Computed values

According to DFT (PBE), the beryllium hafnium oxide BeHfO$_{3}$ in R$\bar{3}$c, no. 167 has a net magnetic moment μ of 0.00 Bohr magnetons per atom.